r²SCAN predicts that Sr10Al2ClF25 (Fd-3m, no. 227) has an energy of formation of -4.13 eV/atom.
r²SCAN predicts that MgZr2Cu6 (P6/mmm, no. 191) has an energy of formation of -0.07 eV/atom.
r2SCAN+U+rVV10 gives CdMnI4 (C2/m, no. 12) an energy of formation of -0.78 eV/atom.
r²SCAN predicts that RbK2ScV2O8 (P-3m1, no. 164) has an energy of formation of -2.79 eV/atom.
r²SCAN predicts that Sc8IrCu2 (C2/m, no. 12) has an energy of formation of -0.36 eV/atom.
r²SCAN predicts that Pt3In2Sn2 (C2/m, no. 12) has an energy of formation of -0.52 eV/atom.
r2SCAN+U+rVV10 gives MnGeBr4 (C2/m, no. 12) an energy of formation of -0.90 eV/atom.
r²SCAN predicts that La2ScMg3 (P4/mmm) has an energy of formation of -0.07 eV/atom.
r²SCAN gives MoCo3Al2 (P4/mmm, no. 123) an energy of formation of -0.32 eV/atom.
r²SCAN predicts that Pt2ZnIn2 (P-3m1, no. 164) has an energy of formation of -0.59 eV/atom.
r²SCAN gives La5RuAg (C2/c, no. 15) an energy of formation of -0.15 eV/atom.
r²SCAN gives ZrAgZn11 (C2/m) an energy of formation of -0.13 eV/atom.
r²SCAN predicts that Lu2Si2O7 (P-1) has an energy of formation of -3.45 eV/atom.
r2SCAN+rVV10 predicts that Sr4Bi2N (I4/mmm) has an energy of formation of -1.04 eV/atom.
r2SCAN+U+rVV10 gives RbSn2VF8 (P-1, no. 2) an energy of formation of -2.80 eV/atom.
r²SCAN gives La3Mg3Ir2Au (P-62m, no. 189) an energy of formation of -0.68 eV/atom.